When CsCuPu2S4 [Cmcm] is calculated with r²SCAN, the energy of formation is -1.8 eV per atom.
When Pd3MnLa2P4 [P-4m2] is calculated with r²SCAN, the net moment is 0.0 μB per atom.
We ran r²SCAN on LiPtF6 [R-3] and found that its elastic constant (C11) is 42.1 GPa, its elastic constant (C12) is 5.4 GPa, its elastic constant (C13) is 17.6 GPa, its elastic constant (C33) is 61.5 GPa, its elastic constant (C44) is 24.5 GPa and its elastic constant (C14) is -7.5 GPa.
When CaW2O6 [C2/m] is calculated with r²SCAN+U, the sizes of spin moments (with spin-orbit coupling, W) is 0.44 μB and the net spin moment (with spin-orbit coupling) is 1.95 μB per formula unit.
When C2H8CaN8O6 [C2/c] is calculated with r²SCAN+rVV10, the calculated least direct gap is 3.73 eV.
When RuNiMnSi [F-43m] is calculated with r²SCAN, the volume is 12 Å³ per atom.
We ran r²SCAN on RuNi2Ti3 [P4/mmm] and found that its plasma frequency is 3.69 eV, its rms Fermi velocity is 2.91 ×10⁵ m/s, its resistivity times mean free path is 11.7 ×10⁻¹⁶ Ω m², its lowest plasma frequency is 2.48 eV, its highest plasma frequency is 4.17 eV and its resistivity times mean free path along best axis is 8.80 ×10⁻¹⁶ Ω m².
When Cs2Ag2CaBr6 [C2/m] is calculated with r²SCAN with spin–orbit coupling, the valence spin splitting is 0.00 meV, the valence spin splitting coefficient α is 0.00 eV Å, the conduction spin splitting is 0.00 meV and the conduction spin splitting coefficient α is 0.00 eV Å.
We ran r²SCAN+rVV10 on SrPb5S6 [C2/m] and found that its distance to the next valence band is 0.31 eV.
We ran r²SCAN+rVV10 on SrCaZnSbAs [Cmc21] and found that its field gradient Vzz (Sb) is -19.2 ×10²¹ V/m², its field gradient's asymmetry (Sb) is 0.73, its quadrupole coupling size (Sb) is 252 MHz, its highest NQR line (Sb) is 69.7 MHz, its field gradient Vzz (As) is -12.7 ×10²¹ V/m² and its field gradient's asymmetry (As) is 0.67.
When GaPd4Ca2Si3 [P-4m2] is calculated with r²SCAN, the mean Bader charge (Ca) is 1.43 e, the mean Bader charge (Pd) is -0.99 e, the mean Bader charge (Ga) is 0.33 e and the mean Bader charge (Si) is 0.26 e.
When YFeNi4 [P-6m2] is calculated with r²SCAN, the electrons per atom (filled shells, Y 4d) is 2.3, the band centre from the Fermi level (filled shells, Y 4d) is -2.85 eV, the electrons per atom (filled shells, Fe 3d) is 6.6, the band centre from the Fermi level (filled shells, Fe 3d) is -3.38 eV, the electrons per atom (filled shells, Ni 3d) is 8.8 and the band centre from the Fermi level (filled shells, Ni 3d) is -2.11 eV.
When Ca2GeN [Cmcm] is calculated with r²SCAN, the density is 3.53 g/cm³ and the hydrostatic bulk modulus is 58.9 GPa.
When CuPt2Ni [R-3m] is calculated with r²SCAN, the unscreened plasma energy of free electrons is 7.07 eV, the least unscreened plasma energy over polarisations is 5.21 eV, the plasmonic quality −ε1/ε2 at 633 nm is 0.66, the sunlight absorbed by an opaque piece is 27 %, the daylight through a 10 nm film is 22 % and the width of hyperbolic range is 0.00 eV.
We ran r²SCAN on Pd5TaP [P4/mmm] and found that its interband ε2 (0.5 eV) is 40, its interband ε2 (0.75 eV) is 41, its interband ε2 (1 eV) is 27, its interband ε2 (1.25 eV) is 24, its interband ε2 (1.5 eV) is 29 and its interband ε2 (2 eV) is 33.
We ran r²SCAN on PtSr2TeO6 [C2/m] and found that its gap slope with pressure is 37.2 meV/GPa, its calculated gap slope with log volume is -4.48 eV, its calculated least direct gap slope with log volume is -4.50 eV and its hydrostatic bulk modulus is 120 GPa.
When TaFe3Ra3Si2O14 [P321] is calculated with r²SCAN+U, the calculated band gap is 3.0 eV.
When Ni7CaSr2B2 [R-3m] is calculated with r²SCAN, the width of hyperbolic range is 0.00 eV and the mean interband ε2 from 800 to 2500 nm is 43.
We ran r²SCAN on Zn9Pt2Ca [I41/amd] and found that its interband ε2 (3 eV) is 12 and its interband ε2 (5 eV) is 4.6.
When NaGaBr2 [P4/mmm] is calculated with r²SCAN+rVV10, the mean electron mass is 0.29 electron masses.
We ran r²SCAN on Bi4Pt4Ti3 [I-42m] and found that its elastic constant (C11) is 158 GPa, its elastic constant (C12) is 99.2 GPa, its elastic constant (C13) is 95.5 GPa, its elastic constant (C33) is 151 GPa, its elastic constant (C44) is 44.6 GPa and its elastic constant (C66) is 52.3 GPa.
We ran r²SCAN on CoZrGe [Pnma] and found that its states at the Fermi level is 0.64 per eV per atom.
We ran r²SCAN+rVV10 on Na3PTe4 [I-43m] and found that its interband onset is 1.77 eV, its sunlight absorbed by an opaque piece is 73 %, its daylight through a 10 nm film is 57 % and its mean interband ε2 from 800 to 2500 nm is 0.27.
We ran r²SCAN+rVV10 on the 121Sb Mössbauer resonance in BaSb2S4 [Cc] and found that its mean isomer shift against InSb is -5.87 mm/s.
When RhU2C2 [I4/mmm] is calculated with r²SCAN (remark: metallic, and in good metals electrons carry most of the heat), the bulk over shear modulus is 2.98, the longitudinal sound speed is 4.26 km/s, the transverse sound speed is 2.05 km/s, the mean sound speed is 2.30 km/s, the Debye temperature is 277 K and the minimum lattice thermal conductivity is 0.76 W/(m K).
We ran r²SCAN on Ti5ZnN6 [C2/m] and found that its energy of formation is -1.6 eV per atom.
We ran r²SCAN on ordered Mg0.5Zn0.5Ag [P4/mmm] and found that its interband ε2 (0.5 eV) is 34, its interband ε2 (0.75 eV) is 14, its interband ε2 (1 eV) is 5.1, its interband ε2 (1.25 eV) is 3.6, its interband ε2 (1.5 eV) is 5.9 and its interband ε2 (2 eV) is 14.
We ran r²SCAN on CeAsO4Br [C2/m] and found that its electrons per atom (filled shells, As 4p) is 1.1, its band centre from the valence band top (filled shells, As 4p) is -5.75 eV, its electrons per atom (filled shells, O 2p) is 4.8, its band centre from the valence band top (filled shells, O 2p) is -3.39 eV, its electrons per atom (filled shells, Br 4p) is 5.2 and its band centre from the valence band top (filled shells, Br 4p) is -1.34 eV.
When Au6Mg5Ge [Cmmm] is calculated with r²SCAN, the mean Bader charge (Mg) is 1.63 e, the mean Bader charge (Au) is -1.39 e and the mean Bader charge (Ge) is 0.17 e.
When RhPtTe6 [R-3] is calculated with r²SCAN+rVV10, the states at Fermi level with spin-orbit coupling is 0.41 per eV per atom.
When Zr6CoBi2 [P-62m] is calculated with r²SCAN, the states at the Fermi level per eV per atom of its element (Zr 4d) is 0.75, the states at the Fermi level per eV per atom of its element (Co 3d) is 0.75, the states at the Fermi level per eV per atom of its element (Bi 6s) is 0.004 and the states at the Fermi level per eV per atom of its element (Bi 6p) is 0.051.
When MgBiO2F [P4mm] is calculated with r²SCAN, the electrons per atom (filled shells, F 2p) is 5.8 and the band centre from the valence band top (filled shells, F 2p) is -3.04 eV.